Simulation summary

r2SCAN predicts that Re on Si's site in diamond cubic Si (space group Fd-3m) (charge -1) (remark: such values missed their lab check; one k-point can split like atoms by about 0.3 eV; the frozen core may make Si's shifts 10 to 20% too large) has a ΔE_B(Si 2p) relative to the perfect crystal (initial state, mean of 4 atoms 2.3 Å from the defect centre) of -0.82 eV, an initial-state shift in Si 2p core-electron binding energy (ΔCEBE) from its perfect-crystal value, for a single atom 3.8 Å from the defect center of -0.34 eV and a ΔE_B(Si 2p) relative to the perfect crystal (initial state, mean of 11 atoms 3.9 Å from the defect centre) of -0.33 eV. r2SCAN gives a Pt(Si) center in beta-silicon nitride (in the q = 0 charge state) (remark: such values missed their lab check; the frozen core may make Si's shifts 10 to 20% too large) an initial-state shift in Si 2p core-electron binding energy (ΔCEBE) from its perfect-crystal value, for a single atom 2.7 Å from the defect center of 0.27 eV, a ΔE_B(Si 2p) relative to the perfect crystal (initial state, mean of 2 atoms 2.9 Å from the defect centre) of -0.15 eV, an initial-state Si 2p core-level binding energy shift relative to the pristine crystal, averaged over 2 atoms at 3.2 Å from the defect center (lower value of 2 inequivalent site types at that distance) of -0.41 eV, an initial-state Si 2p core-level binding energy shift relative to the pristine crystal for an atom 3.2 Å from the defect center (higher value of 2 inequivalent site types at that distance) of -0.17 eV, a ΔE_B(Si 2p) relative to the perfect crystal (initial state, mean of 2 atoms 3.3 Å from the defect centre) of -0.16 eV and a ΔE_B(Si 2p) relative to the perfect crystal (initial state, mean of 2 atoms 3.5 Å from the defect centre) of 0.42 eV. r2SCAN gives a Cd(Si) center in zinc-blende Si0.5Ge0.5 (atomically ordered alloy, defect with charge q = -2) (remark: such values missed their lab check; one k-point can split like atoms by about 0.3 eV; the frozen core may make Si's shifts 10 to 20% too large) a ΔE_B(Si 2p) relative to the perfect crystal (initial state, mean of 6 atoms 3.9 Å from the defect centre) of -0.56 eV and a ΔE_B(Si 2p) relative to the perfect crystal (initial state, mean of 6 atoms 4.0 Å from the defect centre) of -0.56 eV. r2SCAN predicts that a V(O) center in sinoite (disilicon dinitride oxide) (in the q = -2 charge state) (remark: such values missed their lab check; the frozen core may make Si's shifts 10 to 20% too large) has an initial-state Si 2p core-level binding-energy shift relative to the perfect crystal (single atom 3.6 Å from the defect center, highest value among 3 inequivalent sites at that distance) of -0.98 eV and an initial-state shift in Si 2p core-electron binding energy (ΔCEBE) from its perfect-crystal value, for a single atom 4.3 Å from the defect center of -1.61 eV. r2SCAN predicts that a C(O) center in alpha-quartz silicon dioxide (space group P3_221) (in the q = +2 charge state) (remark: such values missed their lab check; the frozen core may make Si's shifts 10 to 20% too large) has an initial-state shift in Si 2p core-electron binding energy (ΔCEBE) from its perfect-crystal value, for a single atom 1.0 Å from the defect center of 2.76 eV, an initial-state shift in Si 2p core-electron binding energy (ΔCEBE) from its perfect-crystal value, for a single atom 2.7 Å from the defect center of 1.82 eV, an initial-state shift in Si 2p core-electron binding energy (ΔCEBE) from its perfect-crystal value, for a single atom 3.3 Å from the defect center of 2.39 eV, an initial-state shift in Si 2p core-electron binding energy (ΔCEBE) from its perfect-crystal value, for a single atom 3.4 Å from the defect center of 1.69 eV, an initial-state shift in Si 2p core-electron binding energy (ΔCEBE) from its perfect-crystal value, for a single atom 3.9 Å from the defect center of 2.46 eV and an initial-state shift in Si 2p core-electron binding energy (ΔCEBE) from its perfect-crystal value, for a single atom 4.0 Å from the defect center of 2.49 eV. r2SCAN predicts that a Ta(i) center in 4H-silicon carbide (4H structure, net charge -1) (remark: such values missed their lab check; the frozen core may make Si's shifts 10 to 20% too large) has a ΔE_B(Si 2p) relative to the perfect crystal (initial state, mean of 3 atoms 2.3 Å from the defect centre) of -0.22 eV, a ΔE_B(Si 2p) relative to the perfect crystal (initial state, mean of 3 atoms 2.4 Å from the defect centre) of -0.41 eV, a ΔE_B(Si 2p) relative to the perfect crystal (initial state, mean of 3 atoms 3.7 Å from the defect centre) of -0.40 eV and a ΔE_B(Si 2p) relative to the perfect crystal (initial state, mean of 3 atoms 4.0 Å from the defect centre) of -0.69 eV. r2SCAN predicts that a vacancy of Si in ZrSiO4 (space group I41/amd) (charge -4) (remark: such values missed their lab check; the frozen core may make Si's shifts 10 to 20% too large) has an initial-state shift in Si 2p core-electron binding energy (ΔCEBE) from its perfect-crystal value, for a single atom 3.6 Å from the defect center of -0.98 eV.